Calculated properties

formula	space group	case	theory	remark	cell volume per atom [Å³ per atom]
YMn3Ga9	C2/m	+3% uniaxial strain along [001]	DFT (r2SCAN)	doubtful	16